Simulation summary

1. amorphous Si3N4 with 4.3 NH2 and 4.3 NH per 100 Å² of surface, reaction N-H* + MoOF4 → N-MoF4(OH)*, surface cell area 1.16 nm²: r2SCAN+rVV10 (remark: not checked against measurements; its edge-sharing tetrahedra may be unusually reactive; one patch of a glass that a learned potential made; the slab has a lower form) reaction energy with the products still adsorbed, referenced to the separated reactants -0.33 eV
2. clean molybdenum (110) surface, reaction ZnEt2 → ZnEt* + Et* (ZnEt2 = diethylzinc), in-plane cell area 1.12 nm², pressure of the gas 10 Pa: transition-state theory on r2SCAN+rVV10 (remark: this method missed its lab check on sticking probabilities; the saddle may be that of another motion) common logarithm of the net per-site reaction rate in s⁻¹ at 150 °C, competition from other reactions ignored 4.4, common logarithm of the net per-site reaction rate in s⁻¹ at 250 °C, competition from other reactions ignored 4.3, common logarithm of the net per-site reaction rate in s⁻¹ at 350 °C, competition from other reactions ignored 4.3, common logarithm of the net per-site reaction rate in s⁻¹ at 450 °C, competition from other reactions ignored 4.1
3. amorphous Ga2O3, O atom (neighbours Ga at 1.89 Å (which has 4 O), Ga at 1.93 Å (4 O), Ga at 2.00 Å (5 O); 2.53 Å from the defect) at an O vacancy (charge +1; the missing O was bonded to 3 Ga; nearest metals Ga at 1.8 Å, Ga at 1.8 Å, Ga at 2.8 Å, Ga at 3.1 Å and Ga at 3.6 Å): LAK on r2SCAN geometries (remark: a learned potential made the glass; this form is never the stable one in HSE06) s-projected atomic spin population (PAW sphere) 0.012 electrons, p-orbital spin population in the atom's PAW sphere 0.086 electrons
4. O interstitial in amorphous In-Ga-Zn-O (In:Ga:Zn = 1:2:1), site hosting a peroxo group at defect charge 0, one O having Zn and In neighbors at 2.03 and 2.17 Å respectively, its partner three In at 2.18, 2.25 and 2.52 Å: HSE06 (relaxed in HSE06) (remark: a learned potential made the glass; not checked against measurements, and a related check on crystals missed; one site in one model) trap depth E_c − E_t (0/-) 1.24 eV, trap depth E_c − E_t (-/2-) 1.67 eV, trap level E_t − E_v (0/2-) 1.31 eV, trap level E_t − E_v (0/-) 1.52 eV, trap level E_t − E_v (-/2-) 1.10 eV
5. bare (111) facet of Cu2O, ligand transfer O* + SF4 → O-SF3* + F*, which hands F to a top Cu atom (originally bonded to 1 O), 1.24 nm² supercell: RPBE//r2SCAN+rVV10 (remark: not checked against measurements) binding energy of the reactant on the surface before reaction (negative if bound) -0.17 eV, reaction energy relative to the separated reactants, at the most favorable site found -0.08 eV
6. rutile germania (P42/mnm, #136), N in an interstitial position (N_i): DFT-HSE06 (remark: a lower state may be missing; this method missed its lab check on levels) ZPL position for electron capture by a center of charge +1 2.09 eV, reorganization energy for electron capture by the q = +1 defect 1.32 eV, mean phonon energy of the q → q − 1 electron-capture transition with q = +1 124 meV, classical barrier for nonradiative electron capture in the +1 charge state 0.11 eV
7. diamond cubic Si (Fd-3m), C on Si's site next to a vacancy of Si, net spin 0 μB at charge 0 and 1 μB at charge -1: DFT-r2SCAN (remark: the spin is unsure; may be a broken-symmetry spin state; such values missed their lab check) PL FWHM (0 K, electron capture, initial charge 0) 0.12 eV, emission bandwidth at 0 K for hole capture by a center of charge -1 0.11 eV
8. NbSi2 (P6222), jump of one host Si atom into a neighboring Si vacancy, 2.84 Å jump with fractional vector 0.32, -0.37, 0: PBEsol + a wind-force scattering model (remark: the same calculation in r2SCAN missed its lab check; the calculated sign isn't robust; its sign is often wrong in transition metals) wind effective charge–resistivity product K for current along the hop direction (negative if the atom is pushed with the electrons) -30 μΩ-cm
9. TeO2⁺ formation from gas-phase TeO2Cl (e⁻ + TeO2Cl → TeO2⁺ + Cl + 2e⁻): CCSD(T)//ωB97X-D3(BJ) (remark: not checked against measurements; spin-contaminated) 0 K thermochemical limit for the reaction 11.87 eV
10. bare amorphous InGaZnO4, etch step (*F)2(*O)2(*OH)GaF → the surface without it + GaF3(g) (GaF3 leaving; once the site has reacted with 3 HF), 1.16 nm² cell: RPBE//r2SCAN+rVV10 (remark: not checked against measurements; one patch of a glass that a learned potential made; other bonds change too) overall reaction energy to the desorbed products 0.79 eV
11. an isolated pair of neutral H and W atoms, lowest electronic state found, classical scattering by the repulsive part of the potential, by centre-of-mass energy: scalar-relativistic ωB97M-V (remark: not checked against measurements) momentum-transfer cross section at 100 eV 1.18 Å², momentum-transfer cross section at 300 eV 0.581 Å², momentum-transfer cross section at 1000 eV 0.225 Å², momentum-transfer cross section at 3000 eV 0.0834 Å²
12. gaseous TaH2Cl, name: chlorodihydridotantalum: ωB97M-V//ωB97X-D3(BJ) (remark: a ground state's spin is unsure) contribution of tantalum 5d atomic orbitals to the molecular orbital holding the excess electron in the relaxed anion 89 %, contribution of chlorine 3p atomic orbitals to the molecular orbital holding the excess electron in the relaxed anion 6 %, portion of the geometry-optimised anion's extra-electron orbital falling outside the shells occupied in the free atoms 5 %, r.m.s. radius of the attached electron's orbital in the geometry-optimised anion 1.5 Å
13. adsorbate-free W(110), C atom (in CO; bonded to O, and to 2 W of the surface) of reacted CoCp(CO)2 (split into C6H5CoO (on W) and CO (on W)), at a coverage of 0.88/nm²: r2SCAN ΔSCF on r2SCAN+rVV10 geometries (remark: not checked against measurements; other products may be lower) ΔE_B(C 1s) relative to C bound to O and Co in CoCp(CO)2 gas after adding Φ of the adsorbate-free surface -2.74 eV, initial-state part of the C 1s shift (relative to C bonded to O and Co in gaseous CoCp(CO)2, after adding the adsorbate-free surface's work function) 0.44 eV, final-state (screening) part of the C 1s shift (relative to C bonded to O and Co in gaseous CoCp(CO)2, after adding the adsorbate-free surface's work function) -3.18 eV
14. loss of CO from Co(CO)4 to give Co(CO)3 in the gas phase: B2GP-PLYP-D3(BJ)//ωB97X-D3(BJ) (remark: not checked against measurements; spin-contaminated) BDE(0 K) 1.75 eV
15. loss of one H atom from adsorbed CH3CH(CH3)OH to the Rh(111) surface, leaving CH3C(CH3)OH* and H*: harmonic transition-state theory on rev-vdW-DF2 (remark: this method missed its lab check on barriers) log10 k_f(200 °C) in s⁻¹ 5.6, log10 k_f(300 °C) in s⁻¹ 6.8, log10 k_f(400 °C) in s⁻¹ 7.7, common logarithm of the rate constant of the back reaction in s⁻¹ per site, at 300 °C and unit coverages 5.6, log10 of the reactive sticking probability at 300 °C -2.9
16. 4H-silicon carbide, Pt in an interstitial position (Pt_i), spin magnetic moments of 1 and 0 μB in charge states -1 and -2, respectively: HISS mass-weighted structural difference ΔQ = (Σ m_i ΔR_i²)^½ between charge states -1 and -2 1.41 amu^½ Å, maximum ionic displacement between the -1 and -2 charge states 0.12 Å
17. orthorhombic Ni3Sb, relaxed using the r2SCAN functional, a the shortest axis and b the longest: r2SCAN + Boltzmann transport with a constant mean free path (remark: this method missed its lab check; the bands' parts of the mean Hall coefficient nearly cancel, so unequal scattering could change even its sign) low-field Hall coefficient R_0 for H ∥ a at T = 295 K 0.747 ×10⁻¹⁰ m³/C, ordinary R_H (B ∥ b, B → 0, 295 K) -0.500 ×10⁻¹⁰ m³/C, 295 K low-field ordinary Hall coefficient (B along c, electrons negative, holes positive) 0.160 ×10⁻¹⁰ m³/C, direction-averaged initial slope dρ_H/dB of the ordinary Hall resistivity at 295 K (negative if electron-like) 0.135 ×10⁻¹⁰ m³/C
18. gaseous Rh(MeCp), name: (methylcyclopentadienyl)rhodium: B2GP-PLYP-D3(BJ)//ωB97X-D3(BJ) (remark: not checked against measurements; spin-contaminated) IE_v 6.54 eV
19. conversion of [Ge(H2O)4]²⁺ to [GeCl(H2O)2]⁺ in water by uptake of one Cl⁻ ion and loss of 2 H2O: DLPNO-CCSD(T)/CBS//B3LYP-D4 plus ωB97M-V/SMD solvation with no outer waters (remark: the same calculation in ωB97M-V/SMD missed its lab check; the method's mean absolute error on like measurements is 9.5 log units) lg K for complex formation at 25 °C 17.5
20. bare Ru(0001), C atom (in C2H5; bonded to 2 H and C, and to 3 Ru of the surface; one of 2 alike) of the adsorbed product of the step ZnEt* → Zn* + Et* (earlier: ZnEt2 dissociates at its bond to Et), coverage 0.99 per nm²: r2SCAN on r2SCAN+rVV10 geometries (remark: the product may have lower forms) Bader charge on C in the ground state -0.30 e, q_Bader(C) with the core hole (hole charge included) -1.05 e, Bader electrons gained by the adsorbate upon core-hole creation (overestimates the charge transfer) 0.77
21. dissociative ionization of gaseous SnH2(OH)2 to SnH2(OH)⁺ + OH + 2e⁻ by electron impact: ωB97M-V//ωB97X-D3(BJ) (remark: not checked against measurements) 0 K thermochemical limit for the reaction 11.38 eV
22. bond cleavage in isolated Y(SiH3)3⁻ giving Y(SiH3)2⁻ + SiH3: ωB97M-V//ωB97X-D3(BJ) (remark: not checked against measurements) energy of dissociation at 0 K 2.69 eV
23. the reaction Al(C2H5)3* → Al(C2H5)2* + C2H5* on Al/Co-terminated CoAl(110): harmonic transition-state theory on rev-vdW-DF2 (remark: this method missed its lab check on barriers; no saddle, as the path falls straight to the products) log10 k_f(200 °C) in s⁻¹ 13.0, log10 k_f(300 °C) in s⁻¹ 13.1, log10 k_f(400 °C) in s⁻¹ 13.0, common logarithm of the rate constant of the back reaction in s⁻¹ per site, at 300 °C and unit coverages 8.0, log10 of the reactive sticking probability at 300 °C 0.0
24. gas-phase reaction Ga(nPr)3 → Ga(nPr)2 + nPr: ωB97M-V//PBE0-D3(BJ) (remark: not checked against measurements) bond dissociation enthalpy at 298 K 302.3 kJ/mol, G(products) − G(reactants) at 298 K and 1 bar 238 kJ/mol, G(products) − G(reactants) at 500 K and 1 bar 193 kJ/mol, G(products) − G(reactants) at 700 K and 1 bar 148 kJ/mol
25. β-Ga2O3 (C2/m) with H on 1.11% of the O sites (6.3×10²⁰ cm⁻³), periodic array of neutral dopants, site beside 3 Ga (1 of them tetrahedral), at the undoped r2SCAN lattice, site symmetry m, no spin-orbit coupling: TASK on r2SCAN geometries (remark: not checked against measurements; another form is close in energy, and other methods may prefer it) free-electron-to-donor ratio n/N_D 1
26. aqueous cleavage of the Si-O bond of SiF3-OSi(CH3)3 (a cluster model of a silylated oxide or low-k film) by HF, explicit solvation by 3 further H2O, 1 mol dm⁻³ etchant, by an associative mechanism: ωB97M-V/SMD//B3LYP-D4 (remark: this method missed its lab check) ΔE_el(separated reactants → reactant complex) -26.2 kJ/mol, electronic energy of TS1 (Si–F bond formation and 2 H transfers) relative to the separated reactants -15.2 kJ/mol, electronic energy of INT1 (adduct) relative to the isolated reactants -50.9 kJ/mol, electronic energy of the second transition state relative to the separated reactants (Si-O forms and 2 H transfers) -31.4 kJ/mol, ΔE_el(separated reactants → adduct IM2) -75.3 kJ/mol, TS3 electronic energy referenced to the free reactants (Si-O bond-breaking and H-transfer step) -21.7 kJ/mol
27. Ir(acac)(CO)2/Ir(211), acac: acetylacetonate: detailed balance with unit sticking on RPBE//rev-vdW-DF2 (remark: the same calculation in rev-vdW-DF2 missed its lab check on binding energies) log10 of the rate constant for desorption in s⁻¹ at 200 °C -2.7, log10 of the rate constant for desorption in s⁻¹ at 300 °C 0.9, log10 of the rate constant for desorption in s⁻¹ at 400 °C 3.4
28. amorphous TiO2 with 4.1×10¹⁴ OH/cm², MoO2Cl2 adsorbed on a full inhibitor layer of aniline (bound by aniline + OH* → C6H6N* + H2O; 2.7 per nm²), surface cell area 1.46 nm²: r2SCAN+rVV10 (remark: one patch of a glass that a learned potential made) nearest-neighbor distance from the molecule's Cl to inhibitor H 2.58 Å, nearest-neighbor distance from the molecule's Mo to inhibitor N 2.19 Å, minimum O(molecule)–Ti(surface) distance 2.01 Å, vertical position of the precursor's Mo atom relative to the topmost non-hydrogen atom of the unperturbed layer, positive above -2.0 Å, total Bader charge of the adsorbed molecule -0.20 e
29. SiCl4* → SiCl3* + Cl* on the Si-terminated TaSi2(10-12) surface: RPBE//rev-vdW-DF2 (remark: the reactant is unbound in this method, so this means little) E_a from the adsorbed reactant 0.78 eV
30. α-aluminum oxide, K at the Al position (K_Al): r2SCAN with HSE06 band edges + a polaron self-interaction correction ZPL position for electron capture by a center of charge -1 5.07 eV, reorganization energy for electron capture by the q = -1 defect 1.49 eV, mean phonon energy of the q → q − 1 electron-capture transition with q = -1 88 meV, lower bound on the electron–phonon coupling strength (Huang–Rhys S) for electron capture at defect charge -1 16.9, classical barrier for nonradiative electron capture in the -1 charge state 2.16 eV, PL FWHM (300 K, electron capture, initial charge -1) 0.88 eV
31. intermediate of the gas-phase reaction Ru(C2H5)Cp(CO)2 + B(OH)(OSiH3)2 → Ru(OB(OSiH3)2)Cp(CO)2 + C2H6, singlet, whose only reacting bonds are the old Ru-C and the new H-C; second reactant: a molecular model of boron's hydroxyl; surface modeled: silica: PW6B95-D3(BJ)//ωB97X-D3(BJ) (remark: not checked against measurements) ΔH_298 with respect to the isolated reactants 143.4 kJ/mol
32. an O vacancy in amorphous Ga-Zn oxide (Ga:Zn = 2:1), 168-atom sample no. 5: HISS (remark: a learned potential made the glass; not checked against measurements; a lower path may be missing) percolation threshold energy for long-range hopping above the most stable site, charge state +2 1.79 eV